Simulation summary

Calculations on SrCa7N4H4 [R3m] with HSE06 yield a mixing energy relative to Sr2NH and Ca2NH in the Fd-3m structure of 7.933 meV/atom.